At the transition-state theory on optB88-vdW//r2SCAN+rVV10 level, the reaction O-H* + HfCl4 → O-HfCl3* + HCl at a full inhibitor layer of (dimethylamino)trimethylsilane (bound by SiMe3(NMe2) + H* → SiC3H9* + C2H7N; 0.7 per nm²) on methylated amorphous SiO2 with 2.8 Si-CH3/nm² and 1.4 OH/nm² (model of SiOCH) (surface cell area 1.45 nm², p = 10 Pa) (remark: not checked against measurements; one patch of a glass that a learned potential made; the slab may have a lower form; with estimated vibrations) shows an Arrhenius activation energy Ea with the adsorbed state as initial state, T = 250 °C of 0.57 eV, a log10 k_fwd (k_fwd in s⁻¹, adsorbed reactant) at 250 °C of 7.2, a log10 of the reverse rate constant in s⁻¹ at 250 °C of 8.9, an Arrhenius activation energy for product desorption into the gas phase at 250 °C of 0.30 eV, a log10 k_des (k_des in s⁻¹) for the gaseous product at 250 °C of 11.1 and a log10 of the reaction probability at 250 °C of -4.4.